Simulation summary

r2SCAN+D3(BJ)-ATM predicts that Zr4Ta4HgAu3 [I4mm] has a density of states within about 0.4 eV of the Fermi level of 0.791 states/eV per atom.

HSE06 gives BaCaAu2P2 [C2/m] a density of states within about 0.4 eV of the Fermi level of 0.088 states/eV per atom.

PBEsol predicts that Mg2PtAuSb2 [P-4m2] has a density of states within about 0.4 eV of the Fermi level of 0.229 states/eV per atom, a shear modulus (Hill average) of 41.36 GPa, a Young's modulus (Hill average) of 107.9 GPa, a highest zone-centre vibration of the computed cell of 250.1 cm⁻¹, an energy of mixing from MgPtSb and MgAuSb in the F-43m structure of -30.14 meV/atom and a Poisson's ratio (Hill average) of 0.305.

r2SCAN gives BaMn2Pb2 [Fmmm] a density of states within about 0.4 eV of the Fermi level of 0.387 states/eV per atom, a spin polarisation near the Fermi level of 5.10 %, a highest zone-centre vibration of the computed cell of 174.3 cm⁻¹ and a largest spin moment on one atom of 4.303 μB.